First-principles data

TiN(001)/amorphous HfO₂/TiN(001) with an excess of 5.2 O atoms nm⁻², Hf atom (bonded to 5 O at 1.89 to 2.12 Å; 3.5 Å from the defect's centre; 3.4 Å into the amorphous HfO2 from the electrode's outer plane) at La on Hf's site (2.9 Å into the amorphous HfO2 from the electrode's outer plane) in a stack
functional: LAK ΔSCF on r²SCAN geometries
remark: atoms' shifts narrowly missed their lab check; one small model of the interface; the stack has a lower, rebuilt form; includes a wider rearrangement of the stack; atoms move off their sites; the oxide's binding energies are probably too high
Hf 4f binding energy relative to gas-phase HfF₄ (solid referenced to the Fermi level, gas to the vacuum level): -9.45 eV

gas-phase dissociative ionization e⁻ + HfCpF2 → HfCpF⁺ + F + 2 e⁻
functional: r²SCAN-D4//ωB97X-D3(BJ)
remark: not checked against measurements
0 K thermochemical threshold energy: 13.31 eV